Simulation summary

InSb2Se (Cm) / r²SCAN+rVV10 / modulus of rigidity 17.8 GPa / E 45.2 GPa / Poisson ratio 0.27 / theoretical density 6.34 g/cc / bulk modulus of elasticity 27.8 GPa / universal anisotropy index A^U 1.8
CePt3Si (P4mm) / DFT-r2SCAN / density of states at the Fermi energy 0.83 per eV per atom
Ba3LaInW2O12 (R3m) / DFT-r2SCAN / in-plane (ab) electron effective mass 1.7 m_e
Rh5IrB4 (C2/m) / DFT-r2SCAN / mean imaginary dielectric constant ε₂ due to interband transitions at wavelengths of 800 to 2500 nm 34